{"compound": "rhombohedral barium metatitanate", "system": "antimony at the barium position (Sb_Ba)", "method": "r²SCAN", "Sb–O nearest-neighbour bond length for charge +3 [angstrom]": 1.95, "Sb displacement from the ideal lattice site, charge state +3 [angstrom]": 0.96, "Sb–O nearest-neighbour bond length for charge +1 [angstrom]": 2.12, "Sb displacement from the ideal lattice site, charge state +1 [angstrom]": 0.78}